1. tricarbonyl(2,3-dimethylbutadiene)ruthenium adsorbed on Si(100)-(2×1), with one H on each dimer atom, molecularly adsorbed at 0.85 per nm²: rev-vdW-DF2//r²SCAN+rVV10 (remark: not checked against measurements) E_slab+ads − E_slab − E_ads,free -0.52 eV
2. TiI4 on partially silylated alpha-cristobalite SiO2(101) with 2.4 OSiMe3 and 2.4 OH per nm², molecularly adsorbed at 0.61 per nm²: HSE06-D3//r²SCAN+rVV10 (remark: not checked against measurements; distant slab atoms move, so it may depend on the cell's size; one of several forms of this termination) E_slab+ads − E_slab − E_ads,free -0.82 eV
3. SiH2(NEt2)2 adsorbed on fluorinated α-Al2O3(0001), with 15.3 bridging F per nm², coverage 0.73 per nm², intact: ωB97M-V//r²SCAN+rVV10 (remark: not checked against measurements) E_slab+ads − E_slab − E_ads,free -0.61 eV
4. MoOCl4 on the (110) surface of molybdenum precovered with 5.3 hydrogen atoms per nm², 1.12 nm² surface supercell: optB88-vdW//rev-vdW-DF2 (remark: the same calculation in rev-vdW-DF2 missed its lab check on clean surfaces; an adsorbed state may be short-lived; it may split as it lands) chemisorption or physisorption energy (negative if bound) -5.77 eV, adsorption energy relative to that on the clean surface (positive = destabilized) 0.21 eV
5. Ru(C6H6)(chd) adsorbed on Ru(10-15), chd: 1,3-cyclohexadiene: RPBE//rev-vdW-DF2 (remark: the same calculation in rev-vdW-DF2 missed its lab check; some starts fell apart, so it may be short-lived) chemisorption or physisorption energy (negative if bound) -1.02 eV, formation energy w.r.t. Ru(s) + CH4(g) + H2(g) 14.31 eV
6. Hf(NMe2)4 adsorbed on hydroxylated monoclinic HfO2(-111), with 2.3 terminal OH and 2.3 bridging OH per nm², molecularly adsorbed at 0.76 per nm²: HSE06-D3//r²SCAN+rVV10 (remark: not checked against measurements; at best metastable, as a reacted form is lower in r2SCAN+rVV10) E_slab+ads − E_slab − E_ads,free -3.15 eV